Simulation summary

Task: estimate the Boltzmann equation in r2SCAN+U result for Mn2NaO12Pb2V3 (No. 122).
Answer: off-diagonal share of the phonon thermal conductivity at room temperature (Hubbard-corrected r2SCAN) 59 % and r2SCAN+U average phonon linewidth-to-frequency ratio at room temperature 5.0 %